Compound; Symmetry; System; Theory; Remark; Result
LaNiCuAl2; P4/nmm; (100) surface, 10.6 Å film; WC; -; electronic DOS in a window of about ±0.2 eV centered on the Fermi energy 0.818 states/eV per atom
yttrium scandium antimonide YScSb2; Pmmn, orthorhombic; -; LDA; -; electronic DOS in a window of about ±0.2 eV centered on the Fermi energy 0.152 states/eV per atom
PdNi4Cu4; I4/mmm; (001) surface, 5.3 Å film; r²SCAN+rVV10; -; "electronic DOS in a window of about ±0.2 eV centered on the Fermi energy 0.876 states/eV per atom; spin polarization near E_F -62.73 %; largest on-site spin moment 0.795 μB"
Sr2MgAu; P4/mmm; (110) surface, 8.1 Å film; HSE06; doubtful; electronic DOS in a window of about ±0.2 eV centered on the Fermi energy 0.770 states/eV per atom
nickel tin selenide Ni6SnSe2; I4mm, tetragonal; (100) facet, t_film = 7.3 Å; PBEsol; -; electronic DOS in a window of about ±0.2 eV centered on the Fermi energy 0.797 states/eV per atom
LaPdIn2 intermetallic; -; (001)-oriented film, ~11 Å thick, outermost In replaced by Cd; r2SCAN; doubtful; electronic DOS in a window of about ±0.2 eV centered on the Fermi energy 0.651 states/eV per atom
(100) CaNiCN surface; P4/nmm, tetragonal; t_film = 6.8 Å; PBEsol; doubtful: the average over energy may be far from the value at the Fermi level itself, and can even change the other way; electronic DOS in a window of about ±0.2 eV centered on the Fermi energy 0.445 states/eV per atom
chromium rhodium carbide Cr2Rh2C; R-3m, rhombohedral; (10-11) facet, t_film = 4.7 Å; r2SCAN; doubtful; "electronic DOS in a window of about ±0.2 eV centered on the Fermi energy 0.894 states/eV per atom; spin polarization near E_F 15.76 %; largest on-site spin moment 2.370 μB"
TiAl2 intermetallic; Pmmn, orthorhombic; -; BLYP; -; electronic DOS in a window of about ±0.2 eV centered on the Fermi energy 0.717 states/eV per atom
Sc3Co2Pd intermetallic; P4/mmm, tetragonal; (110) facet, t_film = 4.4 Å; r²SCAN+rVV10; -; "electronic DOS in a window of about ±0.2 eV centered on the Fermi energy 0.874 states/eV per atom; spin polarization near E_F -36.63 %; largest on-site spin moment 1.325 μB"
TiIrCuAl; F-43m; -; LDA; -; "electronic DOS in a window of about ±0.2 eV centered on the Fermi energy 0.844 states/eV per atom; mean Fermi speed 2.687 10⁵ m/s"
Sc2NiIn intermetallic; P4/mmm, tetragonal; -; PBEsol; -; "electronic DOS in a window of about ±0.2 eV centered on the Fermi energy 0.670 states/eV per atom; mean Fermi speed 4.026 10⁵ m/s"